Simulation summary

DFT (r2SCAN) gives a ruthenium/zinc selenide (001) Schottky junction a specific interface energy γ_i of 1.74 J m-2. DFT (r2SCAN) gives a pentaniobium trisilicide/silicon(111) Schottky junction a specific interface energy γ_i of 1.29 J m-2. DFT (r2SCAN) gives a lead/AlGaSb2(001) Schottky junction a specific interface energy γ_i of 0.419 J m-2. DFT (r2SCAN) gives a titanium digermanide/aluminum phosphide (001) Schottky junction a specific interface energy γ_i of 1.13 J m-2.